Computed values

At the r2SCAN level, the 193Ir Mössbauer spectrum of Rh2IrPd in R-3m shows an isomer shift (IS) at the Ir site relative to Ir metal of 0.48 mm/s.
At the r²SCAN+rVV10 level, the 193Ir Mössbauer spectrum of La8CoIr3 in R-3m shows an isomer shift (IS) at the Ir site relative to Ir metal of 3.53 mm/s.
According to r2SCAN, the 193Ir Mössbauer spectrum of IrPtTi$_{2}$ in P4/mmm has an isomer shift (IS) at the Ir site relative to Ir metal of 1.43 mm/s.
According to r2SCAN, the 193Ir Mössbauer spectrum of IrNi$_{9}$Zn$_{2}$ in P4/mmm has an isomer shift (IS) at the Ir site relative to Ir metal of 0.87 mm/s.